Computed values

| compound | case | functional | remark | result |
|---|---|---|---|---|
| amorphous InGaZnO4 | In atom (bonded to 5 O; to 6 O without the defect; 2.35 Å from the defect) at an O vacancy (charge +2; the missing O was bonded to 2 In and 2 Zn; nearest metals Zn at 2.1 Å, In at 2.3 Å, In at 2.4 Å, Zn at 2.6 Å and Ga at 3.2 Å) | r2SCAN | such values missed their lab check, which had only other elements; a learned potential made the glass | quadrupole coupling C_Q of ¹¹⁵In 212 MHz; field-gradient asymmetry η 0.86 |
| the gas-phase dissociation SiH(NHtBu)2⁺ → Si(NHtBu)2⁺ + H | - | ωB97M-V//ωB97X-D3(BJ) | not checked against measurements | dissociation energy at 0 K 3.93 eV |
| an O vacancy in amorphous In-Ga oxide (In:Ga = 2:1) | 180-atom sample no. 5 | DD-PBE0 + transition-state theory with r2SCAN prefactors | a learned potential made the glass; not checked against measurements; corrected for the glass's own relaxation | activation energy of the defect's diffusivity (charge +2, 100 to 400 °C) 1.09 eV; log10 of the diffusivity's Arrhenius prefactor in cm²/s (charge +2, 100 to 400 °C) -2.1 |
| crystalline SiGe (F-43m) containing 6.25 Al_Si impurities per hundred Si sites (1.5×10²¹ cm⁻³) | ordered alloy, periodically repeated neutral dopants, lattice constants fixed at the undoped r2SCAN values, no SOC | TASK on r2SCAN geometries | the same calculation in HSE06 missed its lab check | calculated change in the band gap on doping (between the host-like band edges) -0.071 eV |